First-principles data

| Crystal | Symmetry | System | Functional | Remark | Result |
|---|---|---|---|---|---|
| Hf8ZrTi3N4 | C2/m | - | PBEsol | - | average DOS within approximately ±0.4 eV of the Fermi level 0.624 states/eV per atom; mixing enthalpy with respect to Immm Hf2TiN and Immm Hf2ZrN 14.42 meV/atom |
| AuIn2 | Fm-3m | - | HISS | doubtful | average DOS within approximately ±0.4 eV of the Fermi level 0.261 states/eV per atom |
| Ti3Ta2NbRu6 | I4mm | - | optPBE-vdW | - | average DOS within approximately ±0.4 eV of the Fermi level 1.152 states/eV per atom |
| MoPd6Al | P4/mmm | neutral Al vacancy, 32-atom cell | HSE06 | - | average DOS within approximately ±0.4 eV of the Fermi level 0.334 states/eV per atom; spin polarization near the Fermi level 33.78 %; total spin moment ms of the cell 4.095 μ_B; largest local spin magnetic moment μ_spin 1.072 μ_B |
| fluorite-type PtSn2 | - | substitutional Ge on the Pt site, 1 of 8 replaced | HSE06 | doubtful | average DOS within approximately ±0.4 eV of the Fermi level 0.376 states/eV per atom |
| GeSbTe3 | - | substitutional Pb on the Sb site in a sheet, 1 of 8 replaced | HSE06 | - | average DOS within approximately ±0.4 eV of the Fermi level 0.440 states/eV per atom |
| ZrTe | P-6m2 | I substituting for Te, 1 in 18 | PBEsol | - | average DOS within approximately ±0.4 eV of the Fermi level 0.351 states/eV per atom |
| Pt2Ni4Al5Ga | I4mm | dopants on mutually distant sites | HSE06 | - | average DOS within approximately ±0.4 eV of the Fermi level 0.301 states/eV per atom |
| orthorhombic lanthanum titanium trioxide | Pnma | substitutional Mn on the Ti site, 1 of 8 replaced | r²SCAN | doubtful: the cells may be in different spin or electronic states, so their differences needn't come from the stated change | average DOS within approximately ±0.4 eV of the Fermi level 0.237 states/eV per atom |
| Sc2NbB6 | P6/mmm | neutral Nb antisite on the Sc site, 27-atom simulation cell | LDA | - | average DOS within approximately ±0.4 eV of the Fermi level 0.121 states/eV per atom |
| Ni7Sn8 | P2/m | neutral Sn interstitial, 30-atom simulation cell | PBEsol | - | average DOS within approximately ±0.4 eV of the Fermi level 0.381 states/eV per atom |
| HfCuZn | P-6m2 | neutral Zn-on-Cu antisite, 36-atom cell | HSE06 | - | average DOS within approximately ±0.4 eV of the Fermi level 0.596 states/eV per atom |